r2SCAN+rVV10 shifted to the HSE06 gap predicts that AlInSe4Zn in I-4, tetragonal has a refractive index in the long-wavelength limit of 2.52, a high-frequency dielectric constant ε∞ of 6.34, a 589 nm refractive index of 2.71, an optical birefringence (λ → ∞) of 0.040, a birefringence Δn at 589 nm of 0.064 and a threshold energy for direct absorption of 1 per micrometer of 2.59 eV.
r2SCAN meta-GGA gives B4Cd3O12Pb3 in P6_3/m, hexagonal a n(Pb 6s) per atom summed over filled states of 1.8, a barycentre of the filled part of the Pb 6s band referenced to the valence band edge Ev of -5.56 eV, a n(Pb 6p) per atom summed over filled states of 1.0, a barycentre of the filled part of the Pb 6p band referenced to the valence band edge Ev of -3.00 eV, a n(Cd 4d) per atom summed over filled states of 9.9 and a barycentre of the filled part of the Cd 4d band referenced to the valence band edge Ev of -6.42 eV.
r2SCAN meta-GGA gives Ba2Sr5Ca5 in C2/m a nearest-neighbour Sr–Ca distance of 4.08 Å, a shortest Sr–Sr bond length of 4.11 Å and a nearest-neighbour Ba–Ca distance of 4.14 Å.
r2SCAN meta-GGA gives AsRuTi in Pnma, orthorhombic an ε′(633 nm) of 6.2 and an ε″(633 nm) of 25.